{"compound": "Ca2Pt3CuAs4", "space_group": "P-4m2", "method": "r²SCAN", "electronic density of states at the Fermi level N(EF) [per eV per atom]": 0.25}
{"compound": "Mg2Tl", "space_group": "P-62m", "method": "r²SCAN", "interband imaginary permittivity ε″ at 0.5 eV": 37, "interband imaginary permittivity ε″ at 0.75 eV": 40, "interband imaginary permittivity ε″ at 1 eV": 47, "interband imaginary permittivity ε″ at 1.25 eV": 45, "interband imaginary permittivity ε″ at 1.5 eV": 66, "interband imaginary permittivity ε″ at 2 eV": 37}
{"compound": "Ti3Mo3Ga2", "space_group": "Pmm2", "method": "r²SCAN", "heat of formation [eV per atom]": -0.27}
{"compound": "V5Ge", "space_group": "Cmmm", "method": "r²SCAN", "Vzz(Ge) [×10²¹ V/m²]": 4.85, "EFG asymmetry (Ge)": 0.49, "magnitude of e²qQ/h at the Ge site [MHz]": 23.0, "max. NQR freq. (Ge) [MHz]": 3.76}